First-principles data

Within LAK on r²SCAN geometries, a Zn atom (bonded to 3 O; to 4 O without the defect; 1.98 Å from the defect) at an O vacancy (charge 0; the missing O was bonded to 2 In and 2 Zn; nearest metals In at 1.8 Å, Zn at 2.0 Å, Zn at 2.1 Å, In at 2.4 Å and Zn at 3.2 Å) in amorphous oxide with a metal composition of In:Ga:Zn = 3:1:1 (remark: such values missed their lab check; a learned potential made the glass) is found to have a quadrupole coupling C_Q of ⁶⁷Zn of 35.6 MHz.

A Zn atom (bonded to 3 O; to 4 O without the defect; 1.85 Å from the defect) at an O vacancy (charge 0; the missing O was bonded to 2 In and 2 Zn; nearest metals Zn at 1.6 Å, Zn at 1.8 Å, In at 1.9 Å, In at 2.8 Å and Zn at 2.9 Å) in In-Zn-O in the amorphous phase (In:Zn at. ratio 1:3) was studied in LAK on r²SCAN geometries (remark: such values missed their lab check; a learned potential made the glass), where its quadrupole coupling C_Q of ⁶⁷Zn equals -19.5 MHz.

Within r²SCAN, a Zn atom (bonded to 4 O; 3.22 Å from the defect) at an O vacancy holding one H (charge +1; as H on metal; the missing O was bonded to 3 In and 1 Zn; nearest metals In at 2.1 Å, In at 2.3 Å, Zn at 2.3 Å, In at 2.4 Å and Zn at 3.2 Å) in amorphous oxide with a metal composition of In:Ga:Zn = 4:2:3 (remark: such values missed their lab check; a learned potential made the glass) is found to have a quadrupole coupling C_Q of ⁶⁷Zn of 14.5 MHz and a field-gradient asymmetry η of 0.23.

A Zn atom (bonded to 4 O; 3.30 Å from the defect) at an O vacancy holding two H (charge 0; as two H on metals; the missing O was bonded to 3 In and 1 Ga; nearest metals Ga at 1.9 Å, In at 2.3 Å, In at 2.4 Å, In at 2.8 Å and In at 3.6 Å) in low-density a-InGaZnO4 (ρ = 5.53 g/cm³) was studied in HSE06 on r²SCAN geometries (remark: such values missed their lab check; a learned potential made the glass; includes a lasting rearrangement of the glass), where its quadrupole coupling C_Q of ⁶⁷Zn equals -21.9 MHz.